Calculated properties

Formula  Symmetry  System  Method  ΔE vs. the undeformed cell [meV per atom]  avg. in-plane stress (+ = tension) [GPa]
Cd3ZnS4  P-43m  biaxially strained by +1% in the (001) plane, cell otherwise fixed  PET-OMat-S (machine-learned potential)  1.822  1.163